## ZrS2, atomically thin sheet
LDA results
formation energy: -1.70 eV/atom

## WSSe, sheet, two layers, parallel, S over a hollow
PBE+D3(BJ) results
theoretical energy gap: 0.97 eV